Calculated properties

formula, symmetry, case, method, remark, result
Heusler Ni2NbAl, -, -, r2SCAN + spin-orbit coupling, not checked against measurements; the lattice has imaginary phonons at 295 K in one or more functionals, ρλ at constant λ 12.6 ×10⁻¹⁶ Ω m²
CaCu5-type YCu5, P6/mmm, r2SCAN structure, r2SCAN + spin-orbit coupling, -, "resistivity–mean free path product for transport along a, constant-λ approximation 13.6 ×10⁻¹⁶ Ω m²; product of bulk resistivity and electron mean free path for current along c, with constant mean free path 6.16 ×10⁻¹⁶ Ω m²; resistivity × mean free path (constant MFP, based on direction-averaged conductivity) 9.69 ×10⁻¹⁶ Ω m²"
Hf2Al3, #43, r2SCAN-optimized geometry with lattice parameters c < a < b, HSE06, -, "resistivity–mean free path product for transport along a, constant-λ approximation 20.8 ×10⁻¹⁶ Ω m²; b-axis ρ₀λ figure of merit in the constant-mean-free-path approximation 26.1 ×10⁻¹⁶ Ω m²; product of bulk resistivity and electron mean free path for current along c, with constant mean free path 13.9 ×10⁻¹⁶ Ω m²; resistivity × mean free path (constant MFP, based on direction-averaged conductivity) 18.9 ×10⁻¹⁶ Ω m²"
epsilon-TiH2, I4/mmm, r2SCAN structure, r2SCAN, -, "resistivity–mean free path product for transport along a, constant-λ approximation 16.0 ×10⁻¹⁶ Ω m²; product of bulk resistivity and electron mean free path for current along c, with constant mean free path 14.3 ×10⁻¹⁶ Ω m²; resistivity × mean free path (constant MFP, based on direction-averaged conductivity) 15.4 ×10⁻¹⁶ Ω m²"
Ca3Pd, #62, r2SCAN-optimized geometry with lattice parameters c < a < b, HSE06, -, "resistivity–mean free path product for transport along a, constant-λ approximation 24.1 ×10⁻¹⁶ Ω m²; b-axis ρ₀λ figure of merit in the constant-mean-free-path approximation 29.5 ×10⁻¹⁶ Ω m²; product of bulk resistivity and electron mean free path for current along c, with constant mean free path 22.6 ×10⁻¹⁶ Ω m²; resistivity × mean free path (constant MFP, based on direction-averaged conductivity) 25.1 ×10⁻¹⁶ Ω m²"
K2Au3, #71, "crystal structure from r²SCAN, cell edges a, b, c in order of increasing length", r2SCAN, -, "resistivity–mean free path product for transport along a, constant-λ approximation 21.6 ×10⁻¹⁶ Ω m²; b-axis ρ₀λ figure of merit in the constant-mean-free-path approximation 20.9 ×10⁻¹⁶ Ω m²; product of bulk resistivity and electron mean free path for current along c, with constant mean free path 61.4 ×10⁻¹⁶ Ω m²; resistivity × mean free path (constant MFP, based on direction-averaged conductivity) 27.2 ×10⁻¹⁶ Ω m²"
cubic Laves phase LaIr2, -, r²SCAN geometry, PBEsol, -, ρλ at constant λ 30.6 ×10⁻¹⁶ Ω m²
Li2AuIn, F-43m, -, TASK, not checked against measurements, ρλ at constant λ 9.95 ×10⁻¹⁶ Ω m²